First-principles data

crystal & symmetry & system & theory & remark & result \\
\hline
Cu2CrSiSe4 & I-42m & - & LDA & doubtful: it includes the strain energy of another functional's geometry & ΔE_f -0.10 eV per atom \\
chi-WCo3 & - & no spin & r2SCAN & - & average DOS within approximately ±0.2 eV of the Fermi level 0.972 states/eV per atom \\
monoclinic Pd2Ni3In2 & C2/m & +4.5% shear strain between [100] and [010] & r2SCAN & - & average distance from each atom to its closest neighbor 2.639 Å; d_min(In–first shell) 2.648 Å; longest center-to-vertex distance in the In coordination polyhedron 2.885 Å \\
Bi12HfO20 & I23 & - & r2SCAN & - & m_h* (harmonic average over directions) 0.936 m_0 \\